Computed values

Crystal & System & Method & Result \\
\hline
gaseous TiCp(NH2)3 & name: triamido(cyclopentadienyl)titanium & ωB97M-V//ωB97X-D3(BJ) & Ti 3d share of the extra electron's orbital in the relaxed anion 86 %; H 1s share of the extra electron's orbital in the relaxed anion 5 %; share of the extra electron's orbital in the relaxed anion that lies outside the free atoms' occupied shells 5 %; root-mean-square radius of the extra electron's orbital in the relaxed anion 1.2 Å \\
gaseous TiCl2(NMe2)2 & name: dichlorobis(dimethylamido)titanium & ωB97M-V//ωB97X-D3(BJ) & Ti 3d share of the extra electron's orbital in the relaxed anion 85 %; Cl 3p share of the extra electron's orbital in the relaxed anion 7 %; share of the extra electron's orbital in the relaxed anion that lies outside the free atoms' occupied shells 6 %; root-mean-square radius of the extra electron's orbital in the relaxed anion 1.2 Å \\
gaseous TiF3 & name: titanium trifluoride & ωB97M-V//ωB97X-D3(BJ) & Ti 3d share of the extra electron's orbital in the relaxed anion 66 %; Ti 4s share of the extra electron's orbital in the relaxed anion 31 %; root-mean-square radius of the extra electron's orbital in the relaxed anion 1.6 Å \\